With r2SCAN meta-GGA, we obtain for an O atom (bonded to 3 Ga; to 1 In and 3 Ga without the defect; 2.65 Å from the defect) at an O vacancy (charge 0; the missing O was bonded to 1 In and 3 Ga; nearest metals In at 1.8 Å, Ga at 1.9 Å, Ga at 2.3 Å, Ga at 2.3 Å and Ga at 3.2 Å) in amorphous In-Ga oxide (In:Ga = 1:2) (remark: not checked against measurements; a learned potential made the glass; with the core hole its sign may differ) an O 1s binding energy shift without final-state effects, relative to the O average in the defect-free film of 0.30 eV and an initial-state contribution to the O 1s binding energy shift, referenced to the same atom with no defect present of -0.04 eV.
Calculations on a Cl atom (in Cl2H2MoNO; bonded to Mo; accepting an H bond from O; one of 2 alike) of the adsorbed product of the step O-MoOCl3* + NH3 → O-MoOCl2(NH2)* + HCl (earlier: MoOCl4 binds at O-H and loses Cl as HCl) on hydroxylated α-cristobalite SiO<sub>2</sub>(101) (single silanols, 4.9 OH/nm²) (θ = 0.61 nm⁻²) with r2SCAN on r2SCAN+rVV10 geometries (remark: the product may have lower forms) yield a Bader effective charge of chlorine in the ground state of -0.56 e, a Bader charge of Cl with the core hole (hole charge included) of 0.08 e, an increase in the adsorbate's Bader electron population with the core hole (an overestimate of the charge transfer) of 0.20 and a range of initial-state Cl 2p3/2 core-level shifts among like atoms (max − min) of 0.27 eV.
Calculations on the polar Pca2₁ phase of Hf<sub>0.5</sub>Zr<sub>0.5</sub>O<sub>2</sub> with 12.5 cat.% Ga and compensating vacancies on 3.12% of O sites (no applied stress, random alloy modelled by one Hf<sub>14</sub>Zr<sub>14</sub>Ga<sub>4</sub>O<sub>62</sub> SQS, single-domain, axis convention: 1 the longest axis, 3 parallel to P on the fluorite-referenced branch) with r2SCAN+rVV10 (remark: not checked against measurements) yield a stiffness tensor element c<sub>11</sub> of 317 GPa, a stiffness tensor element c<sub>22</sub> of 364 GPa, a stiffness tensor element c<sub>33</sub> of 369 GPa, a stiffness tensor element c<sub>23</sub> of 126 GPa, a stiffness tensor element c<sub>13</sub> of 95 GPa and a stiffness tensor element c<sub>12</sub> of 123 GPa.
With r2SCAN meta-GGA, we obtain for gallium(III) arsenide in F-43m, cubic (under uniaxial strain perpendicular to (100), in-plane lattice parameters fixed) (remark: on a k-mesh that may miss the band edges) a calculated band-gap energy at 15% tensile elongation of 0.00 eV, a calculated band-gap energy at 18% tensile elongation of 0.00 eV, a calculated band-gap energy at 21% tensile elongation of 0.00 eV, a calculated band-gap energy at 24% tensile elongation of 0.00 eV, a calculated band-gap energy at 27% tensile elongation of 0.00 eV and a calculated band-gap energy at 30% tensile elongation of 0.00 eV.